Simulation summary

bare rutile SnO2(110), ordered monolayer of the carboxylic acid C7HF5O2 (R-COOH → RCOO* + H*, R = pentafluorophenyl, H* on a surface anion), 3.11 molecules per nm², 2 per cell
functional: optB88-vdW on rev-vdW-DF2 geometries
remark: this kind of calculation missed its lab check; sensitive to the slab's thickness; such changes were mostly too negative
WF shift vs. uncoated substrate (flat-band vacuum-level step): -0.63 eV

bare (-111)-oriented monoclinic ZrO2 surface, ordered monolayer of the sulfonic acid C10H5F17O3S (R-SO3H → RSO3* + H*, R = 1H,1H,2H,2H-perfluorodecyl, H* on a surface anion), packing density 2.25 molecules/nm², 1 per supercell
functional: BEEF-vdW on rev-vdW-DF2 geometries
remark: this kind of calculation missed its lab check; such changes were mostly too negative
WF shift vs. uncoated substrate (flat-band vacuum-level step): 0.01 eV